{"compound": "TaMoW2", "space_group": "Fm-3m, no. 225", "method": "GGA-PBEsol", "E_form [eV atom⁻¹]": -0.08}
{"compound": "FrKBr2", "space_group": "R-3m, no. 166", "method": "GGA-PBEsol", "static k value": 5.9}